HSEsol+SOC predicts that the (100) surface of SrB2C2 (P4/mbm) (13.5 Å film) has an electron affinity (EA) of 3.96 eV.